Formula & Symmetry & System & Theory & Remark & Result \\
\hline
TiGe (titanium germanide) & No. 194 & - & MACE-MPA-0 (machine-learned potential) & without LO-TO splitting & highest zone-center phonon frequency 282 cm-1 \\
TaMo$_3$Ru$_{10}$Co$_2$ intermetallic & No. 139 & at 5 GPa & r2SCAN meta-GGA & - & lattice constant a 5.367 Å; lattice constant c 15.04 Å; density 12.24 g/cm³; mean distance to the nearest neighbour 2.630 Å; shortest distance from Ru to its first shell of neighbours 2.611 Å; longest distance from Ru to its first shell of neighbours 2.738 Å \\
Cd$_5$Be$_3$S$_7$Te & No. 8 & -3% uniaxial strain along [010] & r2SCAN meta-GGA & - & mean electron effective mass 0.22 m_e \\
PtNi4 & I4/mmm & spins alternating (110) planes & v2-sregTM & - & density of states within about 0.4 eV of the Fermi level 1.811 states/eV per atom; largest spin moment on one atom 0.450 μB \\
La$_8$Al$_2$Sb$_2$SeS$_3$ & No. 12 & - & SG4 & - & density of states within about 0.4 eV of the Fermi level 0.598 states/eV per atom \\
Ga$_4$Al$_4$AsPSb$_6$ & No. 8 & at 1.5 GPa & TPSS & - & density of states within about 0.4 eV of the Fermi level 0.051 states/eV per atom \\
Ti3VO8 & C222 & -1.5% biaxial strain in the (100) plane & PET-OMat-S (machine-learned potential) & - & volume 11.5 Å³/atom \\
CB4Cl6O & R3m & at 1 GPa & HSE06+D3 & - & calculated band gap 5.34 eV \\
Ga4 S2 Se1 Te1 & - & ultrathin sheet, -0.75% uniaxial strain along a shortest lattice vector & DFT (PBEsol) & - & transverse strain in the plane 0.183 % \\
aluminium diboride & No. 191 & - & SevenNet-0 (machine-learned potential) & - & volume 8.6 Å³/atom \\
Rb$_2$SbSeCl$_5$ & No. 107 & +2.25% shear strain between [110] and [001] & TPSSh & - & calculated smallest direct gap 1.089 eV; energy relative to the unstrained cell 0.226 meV/atom; shear stress 0.110 GPa \\
CdHgSSe & Ima2 & +3% biaxial strain in the (001) plane, other dimensions held & Stillinger-Weber (force field) & - & energy relative to the unstrained cell 18.58 meV/atom; mean in-plane stress, positive in tension 3.557 GPa \\